Computed values

[rev-vdW-DF2] Q³ α-cristobalite SiO2(101) surface (4.9 SiOH nm⁻²), band of the Si-O stretch of OH bonded to Si (mixed with the motion of the slab's own bonds; bend of OH bonded to Si; 5 modes per cell) at the reacting site before the step O-Ru(C5H5)(CO)2* + H2O → O-Ru(OH)(CO)2* + CpH (earlier: RuCpEt(CO)2 binds at O-H and loses Et as C2H6), 1.6 nm² supercell (remark: not checked against measurements): infrared intensity (per cell, field normal to the surface) = 160 km/mol
[r2SCAN with half a core hole] a-InGaZnO4 model prepared by cooling at 270 K/ps, O atom (of a hydroxyl; neighbours Ga at 1.92 Å (which has 4 O), Zn at 2.17 Å (4 O), In at 2.19 Å (6 O); H at 0.989 Å; 0.99 Å from the defect) at interstitial H (charge +1; as a hydroxyl; nearest metals Ga at 2.4 Å, Zn at 2.6 Å, Ga at 2.6 Å, In at 2.7 Å and In at 2.7 Å), broadened by 1 eV, energy scale aligned to the experimental peak of ZnO (remark: such values missed their lab check; a learned potential made the glass): onset of the O K-edge absorption (where the cross-section reaches 0.25 Mb) = 534.09 eV, centroid of the O K-edge absorption (over 528 to 548 eV) = 540.62 eV, peak energy of the O K-edge absorption (1st of 3 peaks) = 536.8 eV, peak energy of the O K-edge absorption (2nd of 3 peaks) = 540.7 eV, peak energy of the O K-edge absorption (3rd of 3 peaks) = 545.6 eV
[r2SCAN with semicore states] amorphous InGaZnO_x (In/Ga/Zn molar ratio 1/1/2), Zn atom (bonded to 4 O at 1.91 to 2.05 Å), defect-free quenched configuration #8 (remark: such values missed their lab check; a learned potential made the glass): quadrupole coupling C_Q of ⁶⁷Zn = -22.9 MHz
[HSE06 on r2SCAN geometries] amorphous In2O3, O atom (of a hydroxyl; neighbours In at 2.22 Å (which has 6 O), In at 2.25 Å (6 O), In at 2.27 Å (6 O); H at 0.985 Å; 0.98 Å from the defect) at interstitial H (charge +1; as a hydroxyl; nearest metals In at 2.4 Å, In at 2.7 Å, In at 2.8 Å, In at 2.9 Å and In at 3.7 Å) (remark: such values missed their lab check; a learned potential made the glass): quadrupole coupling C_Q of ¹⁷O = -4.44 MHz, field-gradient asymmetry η = 0.28